crystal, space group, case, functional, remark, result, measured
U2SbN2, I4/mmm, "(103) surface, ending in N over U2Sb", DFT (r2SCAN), -, work function φ 3.89 eV, -
O6SnSrTe, "P312, No. 149", substitutional terbium impurity at the strontium site (Tb_Sr), r²SCAN with HSE06 band edges, further charges may be stable, non-4f unpaired-electron count for net charge +1 0.00; non-4f unpaired-electron count for net charge 0 1, -
O5Ti3, "C2/m, No. 12", "(20-1) surface, outermost layer O, subsurface Ti2O2", r²SCAN+U, -, isotropic surface stress f (tensile positive) 2.1 N/m, -
Ba2Cu2F12Fe, "P-1, No. 2", "(010) surface, outermost layer half a plane of F, subsurface half a plane of F, half a plane of Fe, half a plane of F, half a plane of F and F", DFT (r2SCAN), -, local magnetic moment of the topmost Fe atoms 3.72 Bohr magnetons; local magnetic moment of the topmost Cu atoms 0.95 Bohr magnetons, -
Nd3Cu4Ge4, Immm, "(001) surface, ending in Nd over 2 Cu", DFT (r2SCAN), -, work function φ 2.46 eV, -
KCaF3, Pnma, "S on F's site, site 8d at 0.21 0.54 0.71", r²SCAN with HSE06 band edges, further charges may be stable, "ZPL energy for hole capture by the -1 charge state 4.96 eV; relaxation energy E_rel (hole capture, initial charge -1) 1.36 eV; avg. phonon energy (h⁺ capture at q = -1) 39 meV; Huang–Rhys factor S (lower bound, hole capture, q = -1) 35.2; classical barrier height E_b for nonradiative h⁺ capture at q = -1 2.38 eV; emission peak energy for radiative hole capture in charge state -1 3.60 eV", -
BLa3N2O3, "Pnma, No. 62", hydrogen in an interstitial position (H_i), r²SCAN with HSE06 band edges, -, charge-state transition level (+/−) referenced to the VBM 1.98 eV; charge-state transition level (+/−) under the CBM 0.17 eV, -
Bi2MgSe4, R-3m, Sn on Bi's site, r²SCAN+rVV10 with HSE06 band edges, further charges may be stable, "spectral width of the emission at T = 300 K (e⁻ capture, initial q = 0) 0.32 eV", -
Ca3P14Si8, "P21/c, No. 14", "substitutional oxygen impurity at the phosphorus site (O_P), 4e site (0.41, 0.1, 0.29)", r²SCAN with HSE06 band edges, -, charge-state transition level (+/−) referenced to the VBM 0.46 eV; charge-state transition level (+/−) under the CBM 1.06 eV, -
KP3Si2, "C2/c, No. 15", "substitutional germanium impurity at the phosphorus site (Ge_P), Wyckoff site 8f, x = 0.13, y = 0.19, z = 0.32", r²SCAN with HSE06 band edges, -, charge-state transition level (+/0) referenced to the VBM 0.39 eV; donor ionization energy (+/0) 1.29 eV; acceptor ionization energy (0/−) 0.98 eV; charge-state transition level (0/−) under the CBM 0.70 eV, -
Nb2S, "P4/nmm, No. 129", "(001) surface, outermost layer S, subsurface Nb", r²SCAN+rVV10, -, surface energy per unit area 0.35 J/m^2, -
Cu3PS2Se2, "Pmn21, No. 31", copper interstitial (Cu_i), DD-RSH-CAM, -, charge-state transition level (+/−) referenced to the VBM 1.34 eV; charge-state transition level (+/−) under the CBM 0.42 eV, -
FInO, "Fddd, No. 70", "neutral oxygen-site vacancy (V_O), oxygen chemical potential at its upper limit", DFT (r2SCAN), -, formation energy without structural relaxation 4.57 eV; change in total magnetic moment 0.0 Bohr magnetons, -
C2CsO6Sm, "C2/c, No. 15", substitutional hafnium impurity at the samarium site (Hf_Sm), r²SCAN with HSE06 band edges, further charges may be stable, non-4f unpaired-electron count for net charge +1 0.00; non-4f unpaired-electron count for net charge 0 1, -
KScMo2O8, P-3m1, -, DFT (r2SCAN), -, ΔE_hull 0.0 meV/atom; atomisation energy per atom 5.82 eV atom⁻¹; ρ 3.22 g/cm^3, density = 3.21 g/cm³ (X-ray density)
CoS4V2, "C2/m, No. 12", "(20-1) surface, outermost layer S, subsurface VS", DFT (r2SCAN), -, surface energy per unit area 0.50 J/m^2, -